Calculated properties

TASK gives N on O's site with added H near the interface of amorphous SiO2 on β-Ga2O3(-201) (3.1 Å into the β-Ga2O3 from interface 1) (remark: one site in one model; shallow levels aren't counted; the passivant doesn't stay bonded at the defect) a stable charge with the Fermi level at the VBM of β-Ga2O3 of 2 e and a stable charge with the Fermi level at the CBM of β-Ga2O3 of 0.00 e.

DFT (r2SCAN) predicts that an O vacancy with added H near the interface of amorphous Al2O3 on β-Ga2O3(-201) (3.1 Å into the amorphous Al2O3 from interface 1) (remark: one site in one model; shallow levels aren't counted; the passivant doesn't stay bonded at the defect; includes a wider rearrangement of the stack; its depth differs with its charge) has a stable charge with the Fermi level at the VBM of β-Ga2O3 of 3 e and a stable charge with the Fermi level at the CBM of β-Ga2O3 of 1 e.